Calculated properties

mercury bismuth antimonide (Hg3Bi4Sb2) [#2], (010) surface plane / r2SCAN+rVV10 (remark: perhaps lowered by a distortion) / surface energy: 0.40 J/m²
magnesium molybdenum oxide (Mg2MoO4) [#91], (102) surface plane / r2SCAN+U / surface energy: 1.54 J/m²
intermetallic Fe3CoAl4 [#123], (001) surface plane / r²SCAN / surface energy: 2.66 J/m²
Cu2HgSSe3Si [#8], (010) surface plane / r²SCAN / surface energy: 0.46 J/m²
intermetallic CaAg5In [#62], (110) surface plane / r²SCAN / surface energy: 0.83 J/m²
intermetallic Sc3Cu2Ag [#123], (102) surface plane / r2SCAN+rVV10 / surface energy: 1.68 J/m²
intermetallic MnIr2 [#8], (20-1) surface plane / r²SCAN / surface energy: 2.19 J/m²
NdGa3(BO3)4 [R32], (01-12) surface / r²SCAN / surface energy: 1.57 J/m²
NaAsS2 [P21/c], (010) surface / r²SCAN / surface energy: 0.13 J/m²
In2BiSe [P-3m1], (11-21) surface / r2SCAN+rVV10 / surface energy: 0.44 J/m²
scandium gallium aluminum nitride (Sc11GaAl12N24) [#6], (11-1) surface plane / r²SCAN / surface energy: 1.85 J/m²
LuBi(BO3)2 [R-3], (0001) surface / r²SCAN / surface energy: 0.74 J/m²
TmFe3Si2 [P6/mmm], (21-32) surface / r²SCAN / surface energy: 2.15 J/m²
potassium vanadium oxide (K3V3O8) [#164], (01-12) surface plane / r2SCAN+rVV10 / surface energy: 0.64 J/m²
intermetallic TaPt4 [#87], (231) surface plane / r²SCAN / surface energy: 2.04 J/m²
magnesium cadmium zinc sulfide (Mg2CdZn2S5) [#8], (100) surface plane / r²SCAN / surface energy: 0.47 J/m²